Calculated properties

## Sb2Te3, lattice Te atom given an initial recoil energy, tetradymite, 140-atom cell, T = 0 K, lattice relaxed with r2SCAN+rVV10, knock-on atom with 3 Sb neighbours, launched along [0.09 0.91 -1 0.08], 16° from pointing straight at a bonded neighbour, 0.8 Å miss distance from the Sb atom 2.9 Å ahead, one MD trajectory, recoil energy 17.2 eV
r²SCAN molecular dynamics results
recoil atom kinetic energy after 7.4 fs: 16.79 eV
recoil atom kinetic energy after 11.89 fs: 15.86 eV
recoil atom kinetic energy after 16.55 fs: 13.87 eV
recoil atom kinetic energy after 24.46 fs: 8.03 eV
recoil atom kinetic energy after 35.33 fs: 2.90 eV
recoil atom kinetic energy after 53.07 fs: 2.40 eV

## InGaZnO4, lattice O atom given an initial recoil energy, layered Ga/Zn-ordered phase, axes b < a < c, first shell 1 Ga and 3 In, N = 182, 0 K, initial velocity along [1 -0.25 -0.31], 65° from the nearest neighbour bond, O atom 4.5 Å along the track at 0.7 Å impact parameter, one trajectory, recoil energy 13.1 eV
r²SCAN molecular dynamics results
remark: may be off, as a trajectory didn't conserve energy well
recoil atom kinetic energy after 2.68 fs: 12.66 eV
recoil atom kinetic energy after 4.48 fs: 12.08 eV
recoil atom kinetic energy after 6.29 fs: 11.43 eV
recoil atom kinetic energy after 8.14 fs: 10.71 eV
recoil atom kinetic energy after 13.02 fs: 8.33 eV
recoil atom kinetic energy after 18.48 fs: 5.49 eV

## SiO2, lattice Si atom given an initial recoil energy, α-quartz type, PKA coordinated by 4 O, 180-atom supercell, 0 K, recoil direction [0.27 -1 0.73 -0.64], 49° from the direction to a bonded neighbor, impact parameter 1.2 Å with the O atom 3.3 Å ahead, PKA energy 35.7 eV, single trajectory
r²SCAN molecular dynamics results
recoil atom kinetic energy after 36.33 fs: 2.75 eV
recoil atom kinetic energy after 56.17 fs: 0.16 eV
recoil atom kinetic energy after 81.84 fs: 0.95 eV
recoil atom kinetic energy after 124.63 fs: 0.69 eV
recoil atom kinetic energy after 185.98 fs: 1.19 eV
recoil atom kinetic energy after 275.88 fs: 0.21 eV

## GaP (F-43m, #216), lattice P atom given an initial recoil energy, 144-atom simulation box at 0 K, individual trajectory at recoil energy 14.3 eV, 4 bonded Ga neighbours, impulse along [0.75 0.4 1] at 54° to the direction towards one of them, P atom 3.6 Å forward along the recoil axis and 1.3 Å off it
r²SCAN molecular dynamics results
recoil atom kinetic energy after 434.44 fs: 0.23 eV
recoil atom kinetic energy after 653.79 fs: 0.38 eV

## WS2, lattice S atom given an initial recoil energy, 2H stacking, CN = 3 (W), N = 150 atoms, T = 0 K, lattice from r2SCAN+rVV10, recoil tilted ~3° from [10-10], 65° from the vector to a bonded atom, impact parameter b = 1.4 Å for the W 3.7 Å downrange, E_PKA = 24.8 eV, single run
r²SCAN molecular dynamics results
remark: may be off, as a trajectory didn't conserve energy well
recoil atom kinetic energy after 442.53 fs: 0.11 eV
recoil atom kinetic energy after 664.55 fs: 0.05 eV
recoil atom kinetic energy after 994.27 fs: 0.07 eV